We ran r2SCAN on Nb2W6Mo3 (C2/m) and found that its ΔEf is -0.04 eV/atom.
When orthorhombic ReBa2O3N (Cmcm, orthorhombic) is calculated with r2SCAN, the ΔEf is -2.17 eV/atom.
We ran r2SCAN+U+rVV10 on Mn(PF6)2 (P-1) and found that its ΔEf is -2.83 eV/atom.
When tetragonal scandium titanium indium nitride ScTi2InN (P4/mmm, tetragonal) is calculated with r2SCAN, the ΔEf is -1.05 eV/atom.
When rhombohedral cesium rubidium potassium bromide Cs4Rb3KBr8 (R-3m, rhombohedral) is calculated with r2SCAN+rVV10, the ΔEf is -1.99 eV/atom.
We ran r2SCAN on tetragonal lanthanum rhodium aluminum germanide La2Rh4AlGe3 (P-4m2, tetragonal) and found that its ΔEf is -0.96 eV/atom.
When tetragonal yttrium silver silicide Y5AgSi2 (I4/mcm, tetragonal) is calculated with r2SCAN, the ΔEf is -0.57 eV/atom.
We ran r2SCAN on orthorhombic ZrPt2Al4 intermetallic (Pnma, orthorhombic) and found that its ΔEf is -0.98 eV/atom.
When rhombohedral rubidium sodium plutonium oxide Rb2NaPu3O12 (R-3m, rhombohedral) is calculated with r2SCAN, the ΔEf is -2.34 eV/atom.
We ran r2SCAN on Y5MgZn4 (P4/mmm) and found that its ΔEf is -0.33 eV/atom.
When orthorhombic calcium palladium germanide CaPd5Ge2 (Immm, orthorhombic) is calculated with r2SCAN, the ΔEf is -0.62 eV/atom.
When monoclinic lithium scandium osmium oxide Li2ScOsO6 (P2_1/c, monoclinic) is calculated with r2SCAN, the ΔEf is -2.10 eV/atom.
We ran r2SCAN on orthorhombic La12Cu5Al intermetallic (Immm, orthorhombic) and found that its ΔEf is -0.11 eV/atom.
When tetragonal ReRbO2F4 (P-42_1m, tetragonal) is calculated with r2SCAN+rVV10, the ΔEf is -2.44 eV/atom.
We ran r2SCAN on orthorhombic NiCu3 intermetallic (Pnma, orthorhombic) and found that its ΔEf is 0.03 eV/atom.
We ran r2SCAN+U+rVV10 on NiOF3 (P-1) and found that its ΔEf is -1.40 eV/atom.
When tetragonal SrGa4Al3 intermetallic (P4/mmm, tetragonal) is calculated with r2SCAN, the ΔEf is -0.21 eV/atom.
We ran r2SCAN+rVV10 on Rb3Fe2S4 (Pnma) and found that its ΔEf is -1.12 eV/atom.
We ran r2SCAN+U on NaNi(NO3)2 (R-3) and found that its ΔEf is -0.74 eV/atom.
We ran r2SCAN on HfNb3Al2C2 (P3m1) and found that its ΔEf is -0.64 eV/atom.
We ran r2SCAN on orthorhombic lanthanum palladium germanide La2PdGe3 (Imm2, orthorhombic) and found that its ΔEf is -0.95 eV/atom.
We ran r2SCAN on orthorhombic plutonium ruthenium boride PuRuB4 (Cmmm, orthorhombic) and found that its ΔEf is -0.61 eV/atom.
When monoclinic barium strontium platinum oxide BaSr2PtO6 (P2_1/c, monoclinic) is calculated with r2SCAN, the ΔEf is -2.01 eV/atom.
We ran r2SCAN on monoclinic Sr4NaSb3O12 (P2_1/c, monoclinic) and found that its ΔEf is -2.37 eV/atom.